Calculated properties

HfPdS4 in P2/m by hybrid DFT (HSE06) → calculated band gap 0.78 eV
AlInN3Sc in Cm, -3.6% biaxial strain parallel to (001), zero out-of-plane strain by r2SCAN+rVV10 → calculated band gap 2.02 eV